HSE06 gives CaNiSi2 in Cmcm (remark: without LO-TO splitting) a highest zone-center phonon frequency of 428 cm⁻¹.